Nb5V3C3N5 (P3m1) was studied in MS-PBEl (remark: doubtful: it includes the strain energy of another functional's geometry), where its heat of formation equals -0.71 eV/atom.
Within rVV10, MnCr2O8 (P-3) (remark: doubtful) is found to have a m_h* (harmonic average over directions) of 6.285 m0.
Within PBEsol+DMFT, a neutral S antisite on the Ni site (S_Ni) (site 2 of 2) in Rb2Ni3S4 (Fmmm) (36 atoms/cell) is found to have a maximum dynamically screened moment of a d shell in the paramagnetic state of 0.039 μB and a max. d-shell μ_inst of 0.958 μB.
Within r2SCAN+D3(BJ), AlB2 (P6/mmm) is found to have a D(E) averaged from about 0.4 eV below to about 0.4 eV above E_F of 0.120 states/eV per atom.